orthorhombic Pd2PtCu in Cmmm | r²SCAN | colour parameter L*: 87 | a* coordinate in CIELAB color space: 0.00 | yellowness (b*): 4 | chroma C*: 4